Calculated properties

gaseous Si(OMe)3(Me-amd), name: (N,N'-dimethylacetamidinato)trimethoxysilane by ωB97X-D3(BJ) => shortest center-to-ligand Si-O distance 1.625 Å, maximum centre-to-ligand Si–O distance 1.642 Å, shortest center-to-ligand Si-N distance 1.748 Å, maximum centre-to-ligand Si–N distance 2.699 Å, N–Si–N angle 56 degrees, smallest N–Si–O valence angle 85 degrees